DFT results

When GaP0.6As0.4 (alloy, F-43m) is measured, the smallest direct gap is 2.16 eV (polycrystal, 1e+17 carriers per cm³, 300 K, electroreflectance).
Task: estimate the M06-HF result for orthorhombic Ga5P3As2 (Imm2) (lattice parameters set to Al5P3As2 values).
Answer: calculated minimum direct band gap 6.181 eV

Task: estimate the DFT-PBEsol result for orthorhombic Ge7C (Amm2).
Answer: mean density of states in a window of roughly ±0.2 eV centred on EF 0.137 states/eV per atom

Q: What does DFT-r2SCAN give for tetragonal IrPd2NiGe2 (P-4m2)?
A: The ρλ figure of merit for c-axis transport is 21.15 10⁻¹⁶ Ω m².

Task: estimate the DFT (LDA) result for rhombohedral KNaPbHgCl6 (R3).
Answer: electron effective mass m* 0.67 m_0

Task: estimate the DFT-HSE06 result for tetragonal MgYScPt2 (I-4m2) (under biaxial strain of +0.5% in the (001) plane) (remark: without LO-TO splitting).
Answer: maximum zone-center phonon frequency (no LO-TO splitting) 342 cm⁻¹

Q: What does OFR2 give for NbPd2Al (P4/mmm)?
A: The average volume per atom is 15 Å³/atom.

Q: What does DFT-r2SCAN give for ScCuS2 (R3m)?
A: The wavenumber of the lowest-lying optical phonon at the Brillouin zone centre (negative if imaginary) is 75.86 cm⁻¹, the direction-averaged optical dielectric constant is 9.055, the mean κ_lat (T = 300 K) is 2.223 W/(m·K), the lattice thermal conductivity κ⊥ (normal to c) at room temperature is 2.465 W/(m·K), the lattice contribution to the c-axis thermal conductivity at room temperature is 1.738 W/(m·K) and the lattice thermal conductivity (κxx + κyy + κzz)/3 at room temperature with one isotope per element is 2.228 W/(m·K).

Task: estimate the DFT-r2SCAN result for orthorhombic Cu5Ga (Cmmm) (under biaxial strain of +2% in the (001) plane).
Answer: maximum distance from Cu to its first-shell neighbors 2.624 Å and ε⊥ (normal to the (001) plane) -2.863 %